Simulation summary

the reaction Ir(CH2CHCHCH2)(Cp)* → Ir(CH2CHCHCH2)* + (Cp)* on Ir(211) precovered with 7.7 NH per nm², 1.82 nm² cell by harmonic transition-state theory on r2SCAN+rVV10//rev-vdW-DF2 (remark: the same calculation in rev-vdW-DF2 missed its lab check on clean surfaces' barriers; may be too fast, as any rise to the separated fragments isn't counted) → log10 of the rate constant of the forward reaction in s⁻¹ at 200 °C 2.2, log10 of the rate constant of the forward reaction in s⁻¹ at 300 °C 3.9, log10 of the rate constant of the forward reaction in s⁻¹ at 400 °C 5.1
the reaction HCOOH* + I* → HCOO* + HI* on Mo(110) precovered with 5.3 I per nm², 1.12 nm² cell by harmonic transition-state theory on RPBE//rev-vdW-DF2 (remark: the layer rearranges into a higher form than its reference, and a lower one may exist) → log10 of the forward rate constant in s⁻¹ at 200 °C, per site at unit coverages 3.8, log10 of the forward rate constant in s⁻¹ at 300 °C, per site at unit coverages 5.7, log10 of the forward rate constant in s⁻¹ at 400 °C, per site at unit coverages 7.0, log10 of the backward rate constant in site⁻¹ s⁻¹ at 300 °C and unit coverages 7.0
surface reaction N₂H₄(ads) → 2 NH₂(ads) on Ru(0001) with C₂H₅ preadsorbed at a coverage of 5.9 nm⁻², supercell area of 1.02 nm² by harmonic transition-state theory on r2SCAN+rVV10//rev-vdW-DF2 (remark: the same calculation in rev-vdW-DF2 missed its lab check on clean surfaces' barriers) → log10 of the rate constant of the forward reaction in s⁻¹ at 200 °C 9.4, log10 of the rate constant of the forward reaction in s⁻¹ at 300 °C 10.1, log10 of the rate constant of the forward reaction in s⁻¹ at 400 °C 10.6, log10 of the backward rate constant in site⁻¹ s⁻¹ at 300 °C and unit coverages -4.0
dissociation step *CCHCHCHCCHCHC → *CHCHCHC + *CCHCHC on O/Rh(111) with 6.0 O atoms per nm² already on the surface, supercell area of 1.01 nm² by harmonic transition-state theory on RPBE//rev-vdW-DF2 (remark: the layer rearranges into a higher form than its reference, and a lower one may exist) → log10 of the rate constant of the forward reaction in s⁻¹ at 200 °C 2.0, log10 of the rate constant of the forward reaction in s⁻¹ at 300 °C 4.0, log10 of the rate constant of the forward reaction in s⁻¹ at 400 °C 5.4